Simulation summary

r2SCAN+SOC gives a Cl dopant on a N site (ClN) (3-fold site) in BaHf<sub>3</sub>N<sub>4</sub> (P6<sub>3</sub>/mmc) (1 of 24 replaced) a N(E) within ~0.4 eV of E<sub>F</sub> of 0.268 states/eV per atom.
AM05 predicts that Mo substituting for Fe (next to 3 Fe, 3 Ga and 6 Mn) in Mn5Fe5Ga2 (C2/m) (20% Mo) (remark: doubtful) has a N(E) within ~0.4 eV of E<sub>F</sub> of 1.039 states/eV per atom, a near-E<sub>F</sub> spin polarization of 9.67 %, a total magnetization of the cell of 6.364 μB and a largest local spin magnetic moment μ<sub>spin</sub> of 1.823 μB.
DFT (r2SCAN) predicts that Nb<sub>3</sub>V<sub>3</sub>IrAu (R3) has a N(E) within ~0.4 eV of E<sub>F</sub> of 1.004 states/eV per atom, a VRH shear modulus G of 92.65 GPa, a modulus of elasticity (Hill average) of 243.4 GPa, a mixing enthalpy with respect to Pm-3 V<sub>6</sub>IrAu and Pm-3 Nb<sub>6</sub>IrAu of 42.41 meV/atom, a VRH Poisson's ratio of 0.314 and a polycrystalline longitudinal elastic wave velocity v<sub>l</sub> of 5.596 km s⁻¹.
DFT (PBEsol) predicts that Sr3YPd8 (Cm) has a N(E) within ~0.4 eV of E<sub>F</sub> of 0.527 states/eV per atom.
DFT (PBEsol) predicts that Pd<sub>2</sub>CuAl (I4/mmm) has a N(E) within ~0.4 eV of E<sub>F</sub> of 0.255 states/eV per atom.
MS1 gives an In dopant on a Sn site (InSn) (site 2 of 3) in Pd<sub>5</sub>Sn<sub>7</sub> (I4mm) (1 of 21 replaced) a N(E) within ~0.4 eV of E<sub>F</sub> of 0.344 states/eV per atom.
DFT (r2SCAN) predicts that a Sn dopant on a Co site (SnCo) in fluorite-type cobalt disilicide (Fm-3m) (1 of 8 replaced) has a N(E) within ~0.4 eV of E<sub>F</sub> of 0.201 states/eV per atom.
DFT (PBEsol) gives a Cu dopant on an Ag site (CuAg) (next to 8 Ag and 4 Zn) in Ag<sub>4</sub>Zn (C2/m) (1 of 28 replaced) a N(E) within ~0.4 eV of E<sub>F</sub> of 0.261 states/eV per atom.
DFT (PBEsol) predicts that a neutral missing Mg atom (VMg) (site 3 of 5) in ordered Mg<sub>7</sub>In<sub>0.5</sub>Ga<sub>0.5</sub> (P4/mmm) (64 atoms/cell) (remark: doubtful) has a N(E) within ~0.4 eV of E<sub>F</sub> of 0.389 states/eV per atom.
vdW-DF-C09 predicts that AuCu3 (Pmmm) has a N(E) within ~0.4 eV of E<sub>F</sub> of 0.287 states/eV per atom.
HISS predicts that Ti5Cu3Al2 (P3m1) has a N(E) within ~0.4 eV of E<sub>F</sub> of 0.483 states/eV per atom.
hybrid DFT (HSE06) gives HfPd<sub>9</sub>Zn<sub>2</sub> (P4/mmm) a N(E) within ~0.4 eV of E<sub>F</sub> of 0.603 states/eV per atom.
hybrid DFT (HSE06) predicts that a S dopant on a C site (SC) in anti-CdI2-type ditantalum carbide (1 of 9 replaced) has a N(E) within ~0.4 eV of E<sub>F</sub> of 0.269 states/eV per atom.
DFT (LDA) gives Mn<sub>4</sub>Co<sub>8</sub>ZnIn<sub>3</sub> (Pm-3m) a N(E) within ~0.4 eV of E<sub>F</sub> of 0.987 states/eV per atom, a near-E<sub>F</sub> spin polarization of 37.55 %, a VRH shear modulus G of 79.28 GPa, a modulus of elasticity (Hill average) of 211.5 GPa, a Γ-point frequency of the computational cell's topmost phonon branch of 290.4 cm^-1 and a largest local spin magnetic moment μ<sub>spin</sub> of 3.048 μB.
r2SCAN+SOC predicts that a La dopant on a Zr site (LaZr) (6-fold site) in hexagonal zirconium(II) oxide (1 of 18 replaced) has a N(E) within ~0.4 eV of E<sub>F</sub> of 0.156 states/eV per atom.
DFT (PBEsol) predicts that Fe substituting for Ni (site 1 of 2) in CaNi4O8 (R-3m) (1 in 8) (remark: doubtful: the cell isn't fully relaxed) has a N(E) within ~0.4 eV of E<sub>F</sub> of 0.601 states/eV per atom, a near-E<sub>F</sub> spin polarization of -11.91 %, a total magnetization of the cell of 1.922 μB and a largest local spin magnetic moment μ<sub>spin</sub> of 1.305 μB.
hybrid DFT (HSE06) gives Nb<sub>5</sub>GaSb<sub>2</sub> (C2/c) a N(E) within ~0.4 eV of E<sub>F</sub> of 0.407 states/eV per atom.
hybrid DFT (HSE06) gives neutral antisite Ru on the Pt sublattice in Pt2IrRuLa8 (P2/m) (24 atoms per supercell) a N(E) within ~0.4 eV of E<sub>F</sub> of 0.731 states/eV per atom.
WC gives La<sub>4</sub>Ag<sub>2</sub>O (I4/mmm) a N(E) within ~0.4 eV of E<sub>F</sub> of 0.900 states/eV per atom.
DFT (r2SCAN) gives a Mo dopant on a vanadium site (Mo<sub>V</sub>) (site 3 of 3) in V<sub>3</sub>WAl<sub>2</sub>C<sub>2</sub> (P3m1) (1 of 12 replaced) a N(E) within ~0.4 eV of E<sub>F</sub> of 0.551 states/eV per atom.
hybrid DFT (HSE06) gives a neutral missing Ru atom (VRu) (site 2 of 2) in Ti<sub>5</sub>Ru<sub>4</sub>Zn (P4/mmm) (40 atoms/cell) a N(E) within ~0.4 eV of E<sub>F</sub> of 0.315 states/eV per atom.
r2SCAN+SOC predicts that a Zr dopant on a Ti site (ZrTi) in ordered Hf<sub>0.5</sub>Ti<sub>0.5</sub>CuGe<sub>2</sub> (P4mm) (1 of 4 replaced) has a N(E) within ~0.4 eV of E<sub>F</sub> of 0.385 states/eV per atom.
hybrid DFT (HSE06) gives TlNiO<sub>3</sub> (thallium nickelate) (Pnma) a N(E) within ~0.4 eV of E<sub>F</sub> of 0.101 states/eV per atom, a near-E<sub>F</sub> spin polarization of 100 % and a largest local spin magnetic moment μ<sub>spin</sub> of 1.206 μB.
DFT (PBEsol) predicts that La substituting for Ti (7-fold site) in Ti5Se4 (I4/m) (20% La) has a N(E) within ~0.4 eV of E<sub>F</sub> of 0.882 states/eV per atom.